DFT results

HSE06 hybrid DFT predicts that a neutral Po interstitial in SrPtPoO6 (P312) (27-atom cell, from the pure elements) has an E_form of 2.78 eV.
r2SCAN meta-GGA predicts that Zr3CoGe2 (No. 62) has an E_f of -0.74 eV atom⁻¹.
DFT (PBEsol) gives Rh replacing Si in Nb3Si2 (No. 127) (1 in 12) a substitution energy of 0.78 eV.
vdW-DF3-opt1 gives NiCuZnAl (F-43m) a density of states N(E) averaged over approximately EF ± 0.2 eV of 0.327 states/eV per atom and a mean Fermi speed of 9.352 10⁵ m/s.